compound & space group & case & theory & remark & result \\
\hline
gallium antimonide & F-43m & recoiling Sb atom, primary knock-on atom with 4 bonds to Ga, given 14.3 eV of kinetic energy along [-0.2 -1 -0.57], 29° from head-on with a bonded neighbor, aimed 1.3 Å wide of the Ga atom 2.3 Å ahead, one 144-atom simulation at 0 K & PBEsol on r²SCAN geometries & not checked against measurements & excess potential energy ΔE_pot over the pristine lattice at the trajectory's highest-energy snapshot 9.82 eV \\
Zr at the Rh(111)/β-Si3N4(0001) coincidence interface & - & substitution at the most open Rh site, coverage one solute per 1.56 nm², 25 and 3 surface cells matched, relative rotation 30°, Si3N4 strained 2% and 2% & r2SCAN & not checked against measurements; an idealized interface, with no sites tried inside the Si3N4 & ΔE_seg (bulk Rh substitutional reference, negative = exothermic segregation) -1.19 eV \\
a-SiO2 at a surface coverage of 4.1 OH/nm² & - & reaction O-H* + Ta(NMe2)5 → O-Ta(NMe2)4* + HNMe2 (first ligand exchange), cell area 1.45 nm² & rev-vdW-DF2//r²SCAN+rVV10 & r2SCAN+rVV10 missed its lab check on barriers; a barrierless path may exist; a lower path may exist; one patch of a glass that a learned potential made & barrier height ΔE‡ referenced to the adsorbed reactant state 0.02 eV; transition state energy ETS referenced to the non-interacting reactants -1.16 eV; E(TS) − E(adsorbed products) 0.58 eV; overall energy barrier including desorption (largest rise from any state to a subsequent one) 0.35 eV \\
aqueous-phase silicon–oxygen bond cleavage by F⁻ in hydrogen silsesquioxane modeled as the SiH2(OSiH3)–OSiH3 cluster & - & plus 3 explicit H2O, etchant conc. 1 M, proceeding associatively & LC-ωPBE-D3(BJ)/SMD//B3LYP-D4 & this method missed its lab check; rough, as its top isn't a saddle & free energy of activation ΔG_act (25 °C, max. rise from reactants or any prior minimum) 74.5 kJ/mol; log10 of the Eyring rate constant per bond (s⁻¹) at 25 °C and 1 M etchant -0.3 \\
In adatom on a freestanding 1T-phase PtS2 monolayer & - & - & HSE06 & not checked against measurements & binding energy of the free neutral atom to the sheet (positive if bound) 1.52 eV \\
pristine Pt(111) surface & - & reaction Ta(NMe2)5 → Ta(NMe2)4* + NMe2* (dissociative adsorption), 1.07 nm² supercell & r²SCAN+rVV10 & this method missed its lab check on barriers; a higher saddle may lie on the way; crowded by its periodic images; its electronic state is in doubt; the saddle covers only a later part of the step; the saddle covers only part of the step; the saddle may be that of another motion & reverse barrier 0.18 eV \\
rhombohedral LaAlO3 & R-3c & F on O's site next to N on O's site, charge 0, atom: Al with 4 O at 1.83 to 1.90 Å, 1 N at 1.88 Å and 1 F at 2.08 Å, 1.9 Å from the defect & r2SCAN & - & Al Bader charge q (ground state) 2.50 e; change in Al Bader charge relative to the perfect crystal -0.02 e \\
silicon & - & fluorine–bismuth complex (F_{i}–Bi_{Si}), total magnetization (μB): 0 for q = +2, 1 for q = +1 & DD-r²SCAN & one charge is never the lowest (negative U); the pair isn't bound at some charges; from an extrapolated curve; such values missed their lab check & lattice relaxation energy in charge state +1, starting from the relaxed structure of charge state +2 0.09 eV; Huang–Rhys factor in charge state +1, starting from the geometry of charge state +2 6.3 \\
clean nickel (111) surface & - & ordered monolayer of the sulfonic acid C4H10O3S (R-SO3H → RSO3* + ½ H2, R = butyl), grafting density 3.85 molecules/nm², 1 per simulation cell & r²SCAN+rVV10 on rev-vdW-DF2 geometries & not checked against measurements; uncertain by about 0.2 μB & adsorption-induced change in the spin magnetic moment of the ferromagnetic slab 0.2 μB per molecule \\
antimony volume diffusion in crystalline fcc iridium & - & - & PBEsol & the same calculation in r2SCAN missed its lab check & substitutional antimony energy relative to the most stable antimony state there 0.00 eV; energy difference between the substitutional Sb–vacancy pair on Ir sites and the most stable state of Sb there 1.26 eV \\
gaseous RuH(iPr-amd)(CO)2 & - & name: dicarbonyl(N,N'-diisopropylacetamidinato)hydridoruthenium & G0W0@ωB97X-D3(BJ)//ωB97X-D3(BJ) & not checked against measurements & binding energy of occupied level 1, counted from the highest, with levels of like energy grouped 7.5 eV; binding energy of occupied level 2, counted from the highest, with levels of like energy grouped 8.6 eV; binding energy of occupied level 3, counted from the highest, with levels of like energy grouped 9.2 eV; binding energy of occupied level 4, counted from the highest, with levels of like energy grouped 10.1 eV; binding energy of occupied level 5, counted from the highest, with levels of like energy grouped 10.7 eV; binding energy of occupied level 6, counted from the highest, with levels of like energy grouped 11.5 eV \\
amorphous InGaZnO4 surface at a coverage of 6.9 OH per nm² & - & surface O atom (bonded to Ga and In, and to Al of the adsorbate; 1.2 Å below the adsorbate-free surface's top heavy atom) beside the adsorbed product of the step O-AlEt2* + H2O → O-AlEt(OH)* + C2H6 (earlier: AlEt3 monomer binds at O-H and loses Et as C2H6), 0.86 nm⁻² coverage & PBEsol ΔSCF on r²SCAN+rVV10 geometries & its lab check passed, but had no case like this; one small patch, and a learned potential made the glass; the surface is metastable, as it has a lower form; the product may have lower forms & BE(O 1s) relative to E_vac of the surface prior to adsorption (single-line experimental calibration) 535.43 eV; O 1s binding energy shift relative to the substrate peak 0.79 eV \\